Formula	Symmetry	Case	Functional	Result
zircon-type hafnium silicate	-	fluorine–titanium complex (F<sub>O</sub>–Ti<sub>Hf</sub>), spin-1/2 center with charge 0, near-Cs symmetry	DD-PBE0 on HSE06 geometries	integrated spin density summed over all F sites 0.02 electrons; integrated spin density summed over all Hf sites 0.01 electrons; integrated spin density summed over all O sites 0.05 electrons; integrated spin density summed over all Si sites 0.00 electrons; integrated spin density summed over all Ti sites 0.92 electrons
HZO	Pc, monoclinic	fluorine–lanthanum complex (F<sub>O</sub>–La<sub>Hf</sub>), polar o-phase, (001) planes stacked Hf/Zr/Hf/Zr, q = -1, spin state S = 1/2, O site with a first shell of 1 Hf + 2 Zr at d<sub>avg</sub> = 2.11 Å, local symmetry ~C1	r2SCAN on HSE06 geometries	integrated spin density summed over all F sites 0.01 electrons; integrated spin density summed over all Hf sites 0.16 electrons; integrated spin density summed over all La sites 0.00 electrons; integrated spin density summed over all O sites 0.31 electrons; integrated spin density summed over all Zr sites 0.52 electrons